[harmonic transition-state theory on RPBE//rev-vdW-DF2] reaction HCOOH* → HCO* + OH* on Ru(10-15) precovered with 1.2 dmpd per nm², 1.69 nm² cell, dmpd: 2,4-dimethylpentadienyl (remark: any barrier to entering the layer is left out): common logarithm of the reaction probability per surface collision from the gas phase at 300 °C, layer blocking not included = -4.1
[DFT (r2SCAN)] amorphous oxide of Ga and Zn in the atomic ratio 1:2, Zn atom (bonded to 4 O; 3.70 Å from the defect) at an O vacancy holding one H (charge -1; as H on metal; the missing O was bonded to 1 Ga and 2 Zn; nearest metals Zn at 1.5 Å, Ga at 1.6 Å, Zn at 1.9 Å, Ga at 3.2 Å and Zn at 3.2 Å) (remark: such values missed their lab check; a learned potential made the glass; metals trap two of the electrons, and in HSE06 such forms are almost never as stable as charge +1): nuclear quadrupole coupling constant C_Q of ⁶⁷Zn = 19.0 MHz, asymmetry ηQ of the quadrupole coupling tensor = 0.43
[DFT (r2SCAN)] amorphous In-Ga-Zn-O (In:Ga:Zn = 2:1:3), O atom (bonded to 2 In and 2 Zn; 2.83 Å from the defect) at interstitial H (charge -1; as H on metal; nearest metals Zn at 1.7 Å, Zn at 1.7 Å, Zn at 2.5 Å, Zn at 2.7 Å and In at 3.0 Å) (remark: not checked against measurements; a learned potential made the glass; usually not the lowest form at this charge; includes a lasting rearrangement of the glass; without the cell's charged background, about 0.2 eV higher per unit of positive charge; with the core hole its sign may differ): initial-state O 1s binding energy relative to the average for oxygen in the defect-free film = 0.61 eV, ΔEB(O 1s, initial state) with respect to the same site in the defect-free cell = 0.04 eV
[r2SCAN-D4//ωB97X-D3(BJ)] gas-phase formation of Zn(C2H5)(OOH) and C2H6 from Zn(C2H5)2 and H2O2 by protonolysis (remark: the same calculation in ωB97M-V missed its lab check on activation energies): H(TS) − H(separated reactants) at 298 K on the singlet (S = 0) surface = 30.7 kJ/mol
[harmonic transition-state theory on r2SCAN+rVV10//rev-vdW-DF2] C2H6* dissociation to C2H5* + H* on the (110) face of Al-terminated D0₂₃ (ZrAl3-type) ZrAl3 (remark: the same calculation in rev-vdW-DF2 missed its lab check on barriers): decadic logarithm of the forward rate coefficient in s⁻¹ at 200 °C = -1.6, decadic logarithm of the forward rate coefficient in s⁻¹ at 300 °C = 0.6, decadic logarithm of the forward rate coefficient in s⁻¹ at 400 °C = 2.2, common logarithm of the rate constant of the back reaction in s⁻¹ per site, at 300 °C and unit coverages = 2.5, log10 of the reactive sticking coefficient at 300 °C = -11.4
[DFT (r2SCAN)] zircon-type ZrSiO4, defect pair of a missing zirconium atom and phosphorus replacing silicon, charge -1, C1 symmetry, atom: the defect's O, with 1 O, 1 Si and 1 Zr as neighbours: highest single-atom vibrational wavenumber with all other atoms frozen = 696 cm⁻¹, middle principal Einstein frequency of the atom with the rest of the lattice held fixed = 610 cm⁻¹, lowest principal Einstein frequency of the atom with the rest of the lattice held fixed = 317 cm⁻¹
[RPBE ΔSCF on r2SCAN+rVV10 geometries] clean TiN(100) surface, W atom (bonded to O and 4 Cl, and to N of the surface) of intact adsorbed WOCl4, θ = 0.86 nm⁻² (remark: its lab check passed, but had no case like this; its calibration, in a metal, may not carry over; less sure for a transition metal in a compound): binding energy of the W 4f7/2 photoemission line (zero at the Fermi level, calibrated using one measured line) = 32.90 eV
[DFT-PBEsol] F diffusion along the coincidence interface of Ru(0001) with Si-terminated 3C-SiC(111), 4:3 coincidence cell, rotation angle 30°, SiC strained by 1.4% and 1.4% (remark: the same calculation in r2SCAN missed its lab check; an idealized interface): energy of F in the substitutional position above its ground-state configuration there = 0.00 eV, energy of the F interstitial relative to the lowest-energy F configuration there = 0.89 eV
[r2SCAN with half a core hole] amorphous In-Ga-Zn oxide (In:Ga:Zn = 2:1:1), O atom (neighbours Ga at 1.83 Å (which has 4 O), Zn at 2.00 Å (4 O), Zn at 2.04 Å (4 O), In at 2.22 Å (5 O)), defect-free, quenched sample 7, 1 eV broadening, energy scale calibrated to ZnO's measured peak (remark: not checked against measurements; a learned potential made the glass): O K-edge absorption intensity at the top of peak 1 of 2 (as a cross section) = 1.28 Mb, O K-edge XANES peak height (absolute cross section, 2nd of 2 peaks) = 0.80 Mb
[LAK on r2SCAN geometries] amorphous In-Ga-Zn oxide (In:Ga:Zn = 1:1:2), Zn atom (bonded to 4 O; 3.40 Å from the defect) at an O vacancy (charge +2; the missing O was bonded to 2 In and 2 Zn; nearest metals Zn at 2.3 Å, In at 2.3 Å, In at 2.3 Å, Zn at 2.8 Å and Zn at 3.2 Å) (remark: such values missed their lab check; a learned potential made the glass): nuclear quadrupole coupling constant C_Q of ⁶⁷Zn = 28.9 MHz
[r2SCAN-D4//ωB97X-D3(BJ)] gas-phase oxidative addition of H2 to Mo(CH2CHCHCH2)2 to form MoH2(CH2CHCHCH2)2 (remark: the same calculation in ωB97M-V missed its lab check on activation energies; a lower saddle may exist): TS enthalpy at 298 K vs. separated reactants (triplet path, step 1 of 2) = 2.3 kJ/mol
[r2SCAN on HSE06 geometries] diamond cubic Si (Fd-3m), Zn on Si's site next to interstitial Co, charge 0, spin 1/2, about Cs symmetry, nucleus: Co with 1 Zn at 2.40 Å and 9 Si at 2.46 to 2.84 Å, part of the defect and with the most spin (remark: the ground state is unsure; may be spin-contaminated): spin-up minus spin-down electron count in the atom's Voronoi cell = 1.471 electrons
[r2SCAN on HSE06 geometries] sinoite (Si2N2O), defect pair of phosphorus replacing silicon and boron replacing silicon, charge -1, spin 1/2, about C1 symmetry, nucleus: B with 1 O at 1.47 Å and 3 N at 1.57 to 1.59 Å, part of the defect, 3.03 Å from the atom with the most spin (remark: this charge is never the stable one; in a test radical the isotropic part was over 25% off the all-electron value): ¹¹B Fermi contact term A_iso = 79.5 MHz, axial part b of the boron-11 hyperfine tensor (where A∥ = a + 2b) = 6.52 MHz
[HISS] O vacancy near the a-HfO2/monolayer-WS2 interface, a-HfO2 side, 6.1 Å from interface 2, site with 3 Hf nearest neighbors (remark: one site in one model; one charge is only metastable; the same calculation in HSE06 missed its lab check): thermodynamic charge transition level ε(+1/0) relative to the valence band maximum of monolayer WS2 = 2.86 eV
[r2SCAN+rVV10] initially clean α-Al2O3(1-102) surface after adsorption of 6.6 HBr molecules per nm², 1.22 nm² supercell (remark: a rebuilt layer, which a real surface needn't reach): vacuum level shift relative to the unmodified surface, referenced to the electrostatic potential deep in the slab = 1.88 eV
[ωB97X-D3(BJ)] gas-phase silylation Cu(iPr-amd) + SiH2Cl2 → Cu(SiHCl2) + HiPr-amd, HiPr-amd: N,N'-diisopropylacetamidine, iPr-amd: N,N'-diisopropylacetamidinate: length of the first reactant's copper–nitrogen bond undergoing reaction = 2.02 Å, Mayer bond order (MBO) of the reactive Cu–N bond in the first reactant = 0.97, Hirshfeld atomic charge on copper in reactant 1 = 0.36 e, d(H–Si) of the reacting bond in the second reactant = 1.47 Å, MBO(H–Si) for the reacting bond in the second reactant = 0.94